First-principles data

With PBEsol, we obtain for Hf2Rh2AsP (P-4m2) a Debye temperature from elastic constants of 307.4 K.
With PBEsol, we obtain for MgCu2In (P4/mmm) a Debye temperature from elastic constants of 290.9 K.
Calculations on Al2GeTe (I-42d) with optPBE-vdW yield a Debye temperature from elastic constants of 299.7 K.
With PET-OMAD-S (machine-learned potential), we obtain for Si2TeS3 (C2) a Debye temperature from elastic constants of 250.6 K.
Calculations on Ba2FeO3 (Immm) with HISS (remark: doubtful: it relaxed to a cell whose proportions differ from the given one's by over 8%) yield a Debye temperature from elastic constants of 339.3 K.
With PBEsol, we obtain for TlHCl2 (R-3m) a Debye temperature from elastic constants of 63.42 K.
With PBEsol, we obtain for TlAu2Sb (Pm) a Debye temperature from elastic constants of 134.9 K.
With PBEsol, we obtain for MgZn4S3Te2 (I-4m2) a Debye temperature from elastic constants of 256.3 K.
With PBEsol, we obtain for Cs3Au2I (P4/mmm) a Debye temperature from elastic constants of 109.8 K.
Calculations on SrAg2S2 (P-3m1) with PBEsol yield a Debye temperature from elastic constants of 259.9 K.
Calculations on Ca3Mg (P63/mmc) with PET-OMAD-S (machine-learned potential) yield a Debye temperature from elastic constants of 220.5 K.
With r²SCAN, we obtain for AuAlS2 (R-3m) a Debye temperature from elastic constants of 289.8 K.
With PBEsol, we obtain for Pb4CdSTe4 (R3m) a Debye temperature from elastic constants of 170.3 K.
With PBEsol, we obtain for CoCuAl (I4mm) a Debye temperature from elastic constants of 494.5 K.
With PBEsol, we obtain for LiLuTe2 (R-3m) a Debye temperature from elastic constants of 207.1 K.
With HSE06, we obtain for MgSc2In (Cmcm) a Debye temperature from elastic constants of 350.0 K.